Crystal; Method; Remark; Result
I-42d CaGeN2(110) on P212121 GeF2(100); r²SCAN+rVV10; -; "ideal work of separation 1.22 J/m²; shortest distance across the interface 1.80 Å; interface dipole -0.16 eV"
rhombohedral GeSb2Te4(0001) deposited on tetragonal CaMoO4(001); r²SCAN+rVV10; -; "ideal work of separation 0.27 J/m²; shortest distance across the interface 3.19 Å; interface dipole -0.24 eV"
tetragonal HfO2(101) deposited on enargite Cu3AsS4(010); r²SCAN+rVV10; -; "ideal work of separation 0.82 J/m²; shortest distance across the interface 2.00 Å; interface dipole -0.26 eV"
cubic Bi4Si3O12(110) deposited on cubic LaAlO3(110); r²SCAN+rVV10; -; "ideal work of separation 1.44 J/m²; shortest distance across the interface 1.85 Å; interface dipole -0.21 eV"
TiAl(101) on Li2O(111) (antifluorite structure); r²SCAN+rVV10; this method failed a lab check: a work of adhesion's change between two substrates; "ideal work of separation 0.47 J/m²; W_adh (upper limit 2 × metal surface energy) 0.47 J/m²; contact angle 141 °"
tetragonal InGaAs2(001) [zincblende (100)] deposited on cubic MgSe(100); r²SCAN+rVV10; -; "ideal work of separation 0.38 J/m²; shortest distance across the interface 2.54 Å; interface dipole 0.77 eV"
Td-WTe2(001) deposited on zircon-type GdVO4(100); r²SCAN+rVV10; this method failed a lab check: work of separation; ideal work of separation 0.39 J/m²
rhombohedral IrF3(10-14) deposited on cubic Ge(110); r²SCAN+rVV10; -; "ideal work of separation 2.99 J/m²; shortest distance across the interface 1.91 Å; interface dipole 2.95 eV"